Computed values

## wurtzite GaN (P63mc), Sc–N defect pair (Sc_Ga–N_i), charge +2, spin 1/2, about Cs symmetry, nucleus: Ga with 4 N at 1.92 to 1.97 Å, 4.68 Å from the atom with the most spin, mean of 2 alike
r2SCAN on HSE06 geometries results
remark: the isotropic part lacks core polarization; in a test radical the isotropic part was over 25% off the all-electron value
Fermi contact term for ⁶⁹Ga: 4.28 MHz
dipolar hyperfine coupling T(⁶⁹Ga) (A∥ = A_iso + 2T): 0.91 MHz

## bare Au(111), ordered monolayer of the alcohol C4H10O (R-OH → RO* + ½ H2, R = butyl)
r2SCAN+rVV10 on rev-vdW-DF2 geometries results
remark: not checked against measurements; without the herringbone reconstruction; a small difference, which magnifies errors
reaction energy ΔEr per molecule inserted into the monolayer (from 3.92 to 4.58 molecules/nm², negative if downhill): 0.5 eV
reaction energy ΔEr per molecule inserted into the monolayer (from 4.58 to 5.49 molecules/nm², negative if downhill): 0.7 eV

## isolated W adatom on Cu(110) under 1.5% biaxial compressive strain
transition-state theory on RPBE with r2SCAN+rVV10's prefactor results
remark: not checked against measurements; the adatom is metastable, as it's lower once it enters or rearranges the surface; the adatom is partly embedded, or the surface buckles under it; the prefactor is assumed, and may be tenfold off
Γ_hop per path in the easiest direction at 25 °C: 1.7e+08 s⁻¹
Γ_hop per path in the easiest direction at 100 °C: 1.4e+09 s⁻¹
Γ_hop per path in the easiest direction at 250 °C: 1.5e+10 s⁻¹
Γ_hop per path in the easiest direction at 400 °C: 5.8e+10 s⁻¹

## SiC (P63mc), nitrogen on the silicon sublattice at the Si core of a vacancy-type Frank partial, 4H polytype, b = 1/4[0001], u = ⟨11-20⟩, stacking-fault plane (0001), lowest-energy core model found, linear defect density 1 per 12.3 Å
r²SCAN results
remark: this method missed its lab check in Si; the core shifts or is rebuilt, so it depends on the defects' spacing
binding energy to the dislocation in charge state +1 (positive = attractive): 5.71 eV
binding energy to the dislocation in charge state 0 (positive = attractive): 5.81 eV